| crystal | symmetry | system | method | remark | result |
|---|---|---|---|---|---|
| 4H-silicon carbide | P6_3mc | F-on-C substitution, 4H phase, 1×10²⁰ cm⁻³ of off-center F_C(h) in the -1 charge state, without electron-phonon scattering | HSE06 (partly with r2SCAN force constants) + T-matrix and Boltzmann transport | the same calculation in r2SCAN missed its lab check on dopants that give free carriers; the defect's scattering is probably a little low; from a small supercell, whose images affect the defect strongly | in-plane (⊥ c) lattice thermal conductivity at room temperature 180 W/mK; c-axis lattice thermal conductivity κL at room temperature 157 W/mK |
| α-alumina | - | interstitial Zn, charge state +2, free-carrier scattering neglected, defect concentration 1 × 10²⁰ cm⁻³ | HSE06 (partly with r2SCAN force constants) + T-matrix and Boltzmann transport | the same calculation in r2SCAN missed its lab check on dopants that give free carriers; the defect's scattering is probably a little low | in-plane (⊥ c) lattice thermal conductivity at room temperature 27.3 W/mK; c-axis lattice thermal conductivity κL at room temperature 28.9 W/mK |
| cassiterite (tin dioxide) | - | Al-on-Sn substitution, -1 charge state, 1 × 10²⁰ defects per cm³, excluding scattering by free carriers, isotropic average | PBEsol (partly with r2SCAN force constants) + T-matrix and Boltzmann transport | the same calculation in r2SCAN missed its lab check on dopants that give free carriers; the defect's scattering is probably a little low | lattice contribution to thermal conductivity at room temperature including boundary scattering with Lb = 20 nm 9.50 W/mK; lattice contribution to thermal conductivity at room temperature including boundary scattering with Lb = 100 nm 16.9 W/mK; lattice contribution to thermal conductivity at room temperature including boundary scattering with Lb = 1000 nm 25.6 W/mK |
| zinc-blende GeSi | F-43m | In on Si's site, ordered model, charge -1, no free-carrier scattering, 1e20 defects/cm³ | HSE06 (partly with r2SCAN force constants) + T-matrix and Boltzmann transport | the same calculation in r2SCAN missed its lab check on dopants that give free carriers; the real, disordered material conducts heat much less well | lattice contribution to thermal conductivity at room temperature including boundary scattering with Lb = 20 nm 8.19 W/mK; lattice contribution to thermal conductivity at room temperature including boundary scattering with Lb = 100 nm 16.8 W/mK; lattice contribution to thermal conductivity at room temperature including boundary scattering with Lb = 1000 nm 28.8 W/mK |